Pd2Se [C2/c] was studied in r2SCAN, where its plasma frequency equals 4.64 eV, its rms Fermi velocity equals 5.01 ×10⁵ m/s, its resistivity times mean free path equals 12.3 ×10⁻¹⁶ Ω m², its lowest plasma frequency equals 4.06 eV, its highest plasma frequency equals 5.22 eV and its resistivity times mean free path along best axis equals 10.1 ×10⁻¹⁶ Ω m². Ba2Pd4Bi3Sb [P-4m2] was studied in r2SCAN+rVV10, where its plasma frequency equals 3.72 eV, its rms Fermi velocity equals 5.06 ×10⁵ m/s, its resistivity times mean free path equals 20.0 ×10⁻¹⁶ Ω m², its lowest plasma frequency equals 1.67 eV, its highest plasma frequency equals 4.40 eV and its resistivity times mean free path along best axis equals 14.8 ×10⁻¹⁶ Ω m².